Computed values

At the r2SCAN level, Sc3OsO in Cmcm shows a density of 7.07 g/cm³, an energy above competing phases of 35 meV/atom, a cohesive energy of 6.14 eV/atom and a states at Fermi level of 0.69 per eV per atom.

At the r2SCAN level, LiSc₈In₂₃ in P4/mmm shows a density of 6.98 g/cm³, an energy above competing phases of -4 meV/atom, a cohesive energy of 3.20 eV/atom and a states at Fermi level of 0.42 per eV per atom.

At the r2SCAN level, Ca₂Zn₁₅Ga₂ in R-3m shows a density of 6.56 g/cm³, an energy above competing phases of 38 meV/atom, a cohesive energy of 1.89 eV/atom and a states at Fermi level of 0.22 per eV per atom.

According to r2SCAN, In₂₄V₇SbO₅₆ in Fmm2 has a density of 6.47 g/cm³, an energy above competing phases of 70 meV/atom and a cohesive energy of 4.84 eV/atom.

At the HSE06 level, Cu₃SiS₄ in Pmn2₁ shows a density of 4.03 g/cm³.

According to HSEsol, LiCu₇In₈Te₁₆ in I-4 has a density of 5.96 g/cm³ and an energy above competing phases of 2 meV/atom.

At the r2SCAN+rVV10 level, Ba₄OF₆ in P4₂/nmc shows a density of 4.84 g/cm³, an energy above competing phases of 35 meV/atom and a cohesive energy of 5.49 eV/atom.

According to r2SCAN, HfCoIn in Cmcm has a density of 10.67 g/cm³, an energy above competing phases of 69 meV/atom, a cohesive energy of 4.76 eV/atom and a states at Fermi level of 0.38 per eV per atom.

At the r2SCAN+rVV10 level, ordered Sc₃Te₀.₅Se₁.₅ in P2₁/m shows a density of 4.77 g/cm³, an energy above competing phases of 93 meV/atom, a cohesive energy of 4.90 eV/atom and a states at Fermi level of 0.53 per eV per atom.

At the r2SCAN+rVV10 level, Ge₃F₈ in P2₁/c shows a density of 4.29 g/cm³, an energy above competing phases of -25 meV/atom and a cohesive energy of 4.18 eV/atom.

According to r2SCANh, TiAl₃₅As₁₈P₁₈ in Pm has a density of 3.09 g/cm³ and an energy above competing phases of 33 meV/atom.

At the r2SCAN level, Ta₅Ru₃ in Cmmm shows a density of 15.53 g/cm³, an energy above competing phases of 14 meV/atom, a cohesive energy of 7.69 eV/atom and a states at Fermi level of 0.50 per eV per atom.